Cs3TlIn2O6 (C2/m) / PBEsol / effective mass of electrons 0.30 m0
MgTa2O6 (C2/m) / vdW-DF2 / effective mass of electrons 1.65 m0
kesterite SnCu$_{2}$BeSe$_{4}$ / r2SCAN / effective mass of electrons 0.10 m0
SrGe$_{4}$Se$_{2}$S$_{3}$ (Immm, no. 71) / PBEsol (remark: doubtful) / effective mass of electrons 0.12 m0
Na$_{2}$KAsO$_{4}$ (I$\bar{4}$2m, no. 121) / r2SCAN / effective mass of electrons 0.46 m0
Li-Nb-Ir-Ga compound LiNbIrGa (F$\bar{4}$3m, no. 216) / r2SCAN / effective mass of electrons 0.30 m0
sodium silver zirconium telluride NaAg$_{3}$ZrTe$_{4}$ (P$\bar{4}$3m, no. 215) / HSE06 / effective mass of electrons 1.13 m0
sodium thorium gold telluride Na$_{2}$ThAu$_{2}$Te$_{4}$ (C2/m, no. 12) / PBEsol (remark: doubtful) / effective mass of electrons 0.33 m0
Zn$_{2}$Hg$_{2}$Se$_{3}$Te (R3m, no. 160) / mTASK / effective mass of electrons 0.07 m0
magnesium calcium telluride MgCaTe$_{2}$ (P4/mmm, no. 123) / HISS / effective mass of electrons 0.22 m0
InGa3Al3N7 (R3m) / PBEsol / effective mass of electrons 0.22 m0
Cd$_{3}$MgS$_{2}$Se$_{2}$ (Fmm2, no. 42) / r²SCAN+D3(BJ) / effective mass of electrons 0.17 m0
strontium calcium oxide SrCa$_{2}$O$_{3}$ (P$\bar{3}$m1, no. 164) / SOGGA11 / effective mass of electrons 0.58 m0
Ga2Al3N5 (Imm2) / mBJ / effective mass of electrons 0.30 m0
Mn-Al-Sn compound MnAlSn (I4mm, no. 107) / r2SCAN / effective mass of electrons 1.03 m0
SrPb5Se6 (C2/m) / PBEsol / effective mass of electrons 0.17 m0
lithium silver scandium sulfide LiAgSc$_{2}$S$_{4}$ (I$\bar{4}$, no. 82) / r2SCAN / effective mass of electrons 1.01 m0
beryllium zinc sulfide BeZnS$_{2}$ (Pmn2$_{1}$, no. 31) / PBEsol / effective mass of electrons 0.39 m0
Ti2PtS4Se2 (C2/m) / r²SCAN+D3(BJ) (remark: doubtful) / effective mass of electrons 0.88 m0
calcium niobium oxide Ca$_{3}$Nb$_{2}$O$_{8}$ (C2/m, no. 12) / vdW-DF-C09 (remark: doubtful: it relaxed to a cell whose proportions differ from the given one's by over 8%) / effective mass of electrons 0.84 m0
Fr$_{2}$GeCl$_{4}$ (I4/mmm, no. 139) / rMS-RPBEl / effective mass of electrons 0.31 m0
strontium scandium silver selenide SrScAgSe$_{3}$ (Cmcm, no. 63) / r2SCAN / effective mass of electrons 0.79 m0
Al$_{2}$CO (I$\bar{4}$2d, no. 122) / HSE06 / effective mass of electrons 0.36 m0
Ac$_{4}$N$_{2}$O$_{3}$ (C2/m, no. 12) / HSE06 / effective mass of electrons 0.49 m0
Sr$_{4}$PBiO (I4mm, no. 107) / PBEsol / effective mass of electrons 0.23 m0
Pb2AlTaO6 (Fm-3m) / OFR2 / effective mass of electrons 0.27 m0
yttrium thallium selenide YTlSe$_{3}$ (R3m, no. 160) / r²SCAN+D3(BJ) / effective mass of electrons 0.22 m0
cadmium mercury zinc telluride CdHg$_{2}$ZnTe$_{4}$ (P$\bar{4}$m2, no. 115) / r2SCAN / effective mass of electrons 0.03 m0
Zn$_{4}$CdSeTe$_{4}$ (R3m, no. 160) / PBEsol / effective mass of electrons 0.08 m0
AlAgP$_{2}$Se$_{5}$S (P1, no. 1) / rVV10 / effective mass of electrons 0.20 m0
SnB$_{2}$O$_{3}$Br$_{2}$ (P31m, no. 157) / r2SCAN / effective mass of electrons 1.49 m0
Li4Sn2Se3STe2 (P1) / r2SCAN / effective mass of electrons 0.57 m0